Calculated properties

- AgSb3 in R-3m, (11-20) surface plane, 12.6 Å thin film: r2SCAN electron work function 4.50 eV
- Sn4S5 in I4/m, (001) surface plane, 8.3 Å thin film: PBEsol electron work function 4.63 eV
- Ga2Ir2ScMg, (11-20) thin film, thickness ~9 Å, In replacing the outermost Ga atoms: HISS electron work function 4.32 eV
- aluminum in R-3m, (10-10) surface plane, 10.7 Å thin film: HSE06 electron work function 4.19 eV [experiment: Al (Fm-3m): work function 4.2 eV (average value)]
- Ni4LaGe2 in I4/mcm, (101) surface plane, 10.5 Å thin film: r2SCAN electron work function 3.55 eV
- Cu3Sn, (0001) film, about 8 Å thick: PBEsol (remark: doubtful: the k-mesh, or the interpolation on it, may be too coarse) electron work function 4.60 eV
- NiAs-type nickel polonide, (10-10) surface plane, 10.8 Å thin film: HSE12s electron work function 4.46 eV
- Al4NiPtRu2 in P4mm, (110) surface plane, 6.4 Å thin film: HSE06 electron work function 4.90 eV
- Cu4Ag2Ni in I4mm, (100) surface plane, 5.5 Å thin film: LDA (remark: doubtful: the cells may differ in a second way, such as a distortion that only some of them made, so their differences needn't come from the stated change) electron work function 4.64 eV
- RhZrMg2 in I4/mmm, (100) surface plane, 4.3 Å thin film: HISS electron work function 3.63 eV
- ZnNbSc2 in P4/mmm, (110) surface plane, 4.3 Å thin film: r²SCAN+SOC electron work function 3.67 eV
- MoV in Fd-3m, (110) surface plane, 4.3 Å thin film: PBEsol electron work function 4.64 eV
- Y3PtIn3Sn2 in P-62m, (10-10) surface, 13.0 Å film: r2SCAN electron work function 3.54 eV
- Ga2HfY2 in P4/mbm, (100) surface plane, 18.2 Å thin film: HSE12s electron work function 3.20 eV
- Al3Sc2Ge2, (100) thin film, thickness: approx. 10 Å, indexing: ordered cell: LDA electron work function 4.09 eV
- Ga2IrBa in R-3m, (11-20) surface plane, 6.4 Å thin film: vdW-DF3-opt1 electron work function 3.34 eV